DFT results

Calculations on the (100) surface of FeRhCu2 (space group I-4m2) (5.5 Å film) with DFT (PBEsol) yield an E_vac − EF of 4.77 eV.
With SOGGA, we obtain for a (001) surface slab of Ni₆PdFe₂ (about 7 Å thick (on the ordered crystal's own axes)) an E_vac − EF of 4.47 eV.